DFT (r2SCAN) predicts that an O atom (bonded to 1 In and 2 Ga; 3.05 Å from the defect) at an O vacancy holding one H (charge -1; as H on metal; the missing O was bonded to 1 In, 1 Ga and 1 Zn; nearest metals In at 1.7 Å, Ga at 1.8 Å, Zn at 2.1 Å, Zn at 2.8 Å and Ga at 3.1 Å) in amorphous InGaZnO4 generated with a cooling rate of 3 K/ps (remark: such values missed their lab check; a learned potential made the glass; metals trap two of the electrons, and in HSE06 such forms are almost never as stable as charge +1) has a ¹⁷O quadrupole coupling constant (C_Q) of 4.89 MHz and an asymmetry parameter η of the electric field gradient tensor of 0.58.